PBEsol gives Pt_4 cluster on the clean TaC(100) surface (lowest form found, unreacted with the surface) (remark: the same calculation in r2SCAN+rVV10 missed its lab check) an energy gain per atom on clustering of isolated adatoms (positive if clustering is favorable) of 0.54 eV, an energy to remove one atom from the cluster as an isolated adatom of 0.65 eV, an E/atom above the bulk metal of 0.48 eV and an energy to split into supported clusters of 2 and 2 atoms of 0.63 eV.